Calculated properties

* α-cristobalite SiO$_2$(101) surface with 4.9 single silanols/nm², etch step (*CH2)SiF(CH3)2 + HF(g) + NH3(g) → *CH3 + NH3(g) + SiF2(CH3)2(g) (HF breaking the last Si-C back bond, with NH3 as the proton's relay), simulation cell of 1.63 nm²: rev-vdW-DF2//r2SCAN+rVV10 (remark: not checked against measurements; a proton is already shared or passed in the adsorbed state) energy change on co-adsorbing the two unreacted molecules (negative means bound) -1.57 eV